DFT results

Task: estimate the rev-vdW-DF2 result for Pt(CH2)(CH3)(cod) adsorbed on Pt(111) (cod: 1,5-cyclooctadiene) (remark: an adsorbate's ring lies on the surface, and has nearly left its metal).
Answer: shortest bond from adsorbate Pt to surface Pt 2.54 Å, d_min(C–Pt), adsorbate C to surface Pt 2.01 Å, r_max(Pt–C), adsorbate-internal bonds 2.12 Å and d_max(C-C) within the adsorbate 1.54 Å